First-principles data

Within r²SCAN with the gap of HSE06, with independent particles, La2Y2Hf3O12 [P-1] is found to have a highest principal long-wave refractive index of 2.00 and an energy of the single oscillator that stands for its dispersion of 10.3 eV. Within r²SCAN with the gap of HSE06, with independent particles, Ca3Lu2Ta2Mo3O20 [P2/c] is found to have a highest principal long-wave refractive index of 2.07 and an energy of the single oscillator that stands for its dispersion of 9.3 eV. Zr3O3N2 [Cmcm] was studied in r²SCAN with the gap of HSE06, with independent particles, where its highest principal long-wave refractive index equals 2.33 and its energy of the single oscillator that stands for its dispersion equals 7.2 eV. Within r²SCAN+rVV10 with the gap of HSE06, with independent particles, ordered Mg0.125Cd0.875Te [F-43m] is found to have a highest principal long-wave refractive index of 2.62 and an energy of the single oscillator that stands for its dispersion of 4.5 eV. Within r²SCAN+rVV10 with the gap of HSE06, with independent particles, InAl4As5 [P21] is found to have a highest principal long-wave refractive index of 2.96 and an energy of the single oscillator that stands for its dispersion of 4.8 eV. Within r²SCAN+rVV10 with the gap of HSE06, with independent particles, BeInAlSiAs4 [I-4] is found to have a highest principal long-wave refractive index of 3.10 and an energy of the single oscillator that stands for its dispersion of 4.6 eV. HfSnGeO6 [P4_2nm] was studied in r²SCAN with the gap of HSE06, with independent particles, where its highest principal long-wave refractive index equals 2.03 and its energy of the single oscillator that stands for its dispersion equals 10.3 eV. lutetium(III) oxide [Ia-3] was studied in r²SCAN with the gap of HSE06, with independent particles, where its highest principal long-wave refractive index equals 1.93 and its energy of the single oscillator that stands for its dispersion equals 10.9 eV.